DFT results

| formula | space group | case | method | remark | result |
|---|---|---|---|---|---|
| tetragonal Al$_2$Mo$_2$Ti | P4/mbm | neutral Ti-site vacancy, periodic cell with 30 atoms | hybrid DFT (HSE06) | - | density of states within about 0.4 eV of the Fermi level 0.349 states/eV per atom |
| monoclinic Sn$_2$HfS$_2$Te$_3$Se | Cm | - | HSE06+D3(BJ) | - | calculated band gap 0.0 eV |
| AuMgBa | - | (101) slab, ~12 Å thick, indexed on the ordered crystal's axes, outermost Au replaced by Ge | hybrid DFT (HSE06) | - | density of states within about 0.2 eV of the Fermi level 0.552 states/eV per atom |
| monoclinic CuScSe$_2$ | C2/m | (100) face, d$_{slab}$ = 12.5 Å | PET-OMAD-S (machine-learned potential) | - | surface energy 0.3 J/m2 |
| tetragonal In$_2$YBa | P4/mmm | - | DFT-PBEsol | - | volume 30 Å³/atom |
| monoclinic Si$_7$C$_2$Ge$_5$ | C2 | neutral antisite C on the Ge sublattice (site 3 of 3), 56-atom supercell, referenced to the pure elements | hybrid DFT (HSE06) | - | formation energy 1.8 eV |
| monoclinic Sn$_2$La$_4$O | P2$_1$/m | neutral O-site vacancy, 28-atom supercell, referenced to the pure elements | DFT (r2SCAN) | - | formation energy 6.2 eV |
| HfMgAs$_2$ | - | (11$\bar{2}$0) slab, ~8 Å thick, indexed on the ordered crystal's axes, outermost As replaced by P | TASK | - | calculated smallest direct gap 0.721 eV |
| triclinic Cd$_3$Zn$_3$S$_4$Se$_2$ | P1 | - | hybrid DFT (HSE06) | - | formation energy -0.8 eV/atom |
| CsBiN | C2/m | C substituting for N, 1 in 8 | DFT-PBEsol | - | substitution energy 0.0 eV |
| tetragonal Al$_4$CuRu | I4/mmm | neutral Al-site vacancy, 24-atom supercell, referenced to the pure elements | vdW-DF-cx | doubtful: it includes the strain energy of another functional's geometry | formation energy 1.4 eV |
| TaPt3Se8 | P-3m1 | neutral Se vacancy (site 2 of 4), 36-atom cell, from the pure elements | r²SCAN+D3(BJ)-ATM | - | formation energy 2.0 eV |
| rhombohedral In$_4$Se$_3$S | R3m | substitutional Pb on the In site (site 1 of 4), sublattice concentration 1/16 | r²SCAN+D3(BJ) | - | substitution energy 1.5 eV |
| orthorhombic Ag$_7$Au$_5$ | Pmm2 | - | r²SCAN+SOC | - | density of states within about 0.4 eV of the Fermi level 0.263 states/eV per atom |
| monoclinic MnAt$_2$ | C2/m | - | optB88-vdW | - | calculated widest gap near the Fermi level 0.974 eV; calculated gap between filled and empty levels 0.974 eV |
| La2Rh4ZnGe3 | P-4m2 | neutral Rh-on-Ge antisite (5-fold site), 30-atom cell, from the pure elements | BEEF-vdW | doubtful: it includes the strain energy of another functional's geometry | formation energy 1.7 eV |